According to DFT-r2SCAN, tetragonal Co₈Ni₂₃Os (P4/mmm, tetragonal) has a formation energy of 0.04 eV/atom.

At the DFT-r2SCAN level, orthorhombic Co₄₇Ga₁₆Ni (Fmm2, orthorhombic) shows a formation energy of -0.02 eV/atom.

At the DFT-r2SCAN level, La3SbN2 (Pmmn) shows a formation energy of -1.55 eV/atom.

At the r2SCAN+rVV10 level, tetragonal H₂NaO₂Rb (I4/mcm, tetragonal) shows a formation energy of -1.45 eV/atom.